wurtzite GaN (space group P63mc), P-on-N substitution (P_N), charge +1, spin 1/2, about C1 symmetry, nucleus: Ga with 3 N at 1.91 to 1.93 Å and 1 P at 2.25 Å, 2.25 Å from the atom with the most spin
functional: DD-PBE0 on HSE06 geometries
remark: the isotropic part lacks core polarization
isotropic hf interaction constant a of ⁶⁹Ga: -69.3 MHz
⁶⁹Ga anisotropic hyperfine parameter b (A∥ = a + 2b): 11.5 MHz